Compound, Case, Functional, Remark, (0/+1) level relative to the valence band maximum [eV], (0/+1) level's depth below the conduction band minimum [eV]
m-HfO₂, "complex formed by hafnium-site scandium and interstitial hydrogen, net spin moment: 1 μB for charge +1, 0 μB for charge 0", HISS, the host itself traps this carrier about as well; this method missed its lab check, 0.86, 5.72